Si dangling bond (backed by three C) with added O near the interface of nitrided SiO2 on the polar faces of 4H-SiC, 0.7 Å deep on the 4H-SiC side of interface 1, nitrided SiO₂/Si-face 4H-SiC(0001)
functional: r2SCAN
remark: one site in one model; the site was built around H, so may be tight; a lower structure may be missing; the passivant also bonds to other atoms; not checked against measurements
passivation reaction energy (negative if exothermic) exchanging atoms with O2 molecules (Fermi level at mid-gap of 4H-SiC): -4.22 eV
passivation reaction energy (negative if exothermic) from H2O, releasing H2 (Fermi level at mid-gap of 4H-SiC): -1.73 eV

a regular As-As bond with added O near the interface of Al2O3 on As-terminated In0.5Ga0.5As(001), 1.2 Å into the In0.5Ga0.5As from interface 1, the upper As-terminated (001) face of In0.5Ga0.5As against Al2O3
functional: r2SCAN
remark: one site in one model; the passivant doesn't stay bonded at the defect; the defect moves or rebonds away from this site; not checked against measurements
passivation reaction energy (negative if exothermic) exchanging atoms with O2 molecules (Fermi level at mid-gap of In0.5Ga0.5As): -2.75 eV
passivation reaction energy (negative if exothermic) from H2O, releasing H2 (Fermi level at mid-gap of In0.5Ga0.5As): -0.26 eV